Within HSE06, K₃In₂Br₅ (110) (space group I4/mmm) (film thickness 6.5 Å) is found to have a CBM depth below vacuum of 1.66 eV.
Within r²SCAN+rVV10, a nanosheet of ordered ReSe₀.₅Te₁.₅ (space group P-1) (2 monolayers) is found to have a CBM depth below vacuum of 4.00 eV.
Within PBEsol, a neutral Zn-on-Br antisite in a sheet of ZnBr2 (36-atom cell) (remark: doubtful) is found to have a CBM depth below vacuum of 4.46 eV.
A (100) film of BeTl2SiTe4 (about 8 Å thick (on the ordered crystal's own axes)) was studied in HISS, where its CBM depth below vacuum equals 4.79 eV.
Within PBEsol+D3(BJ), ordered InSe₀.₅S₀.₅ (110) (space group Pmn2₁) (film thickness 3.8 Å) is found to have a CBM depth below vacuum of 4.64 eV.
RbNaPb₂As₂ (11-20) (space group P3m1) (film thickness 6.4 Å) was studied in AM05, where its CBM depth below vacuum equals 2.69 eV.
Cs₂Cd₂OSe₂ (010) (space group C2/m) (film thickness 6.5 Å) was studied in HISS+SOC, where its CBM depth below vacuum equals 2.27 eV.
The (110) surface of MgHgSe2 (space group I-42d) (10.6 Å film) was studied in HSE06, where its CBM depth below vacuum equals 4.11 eV.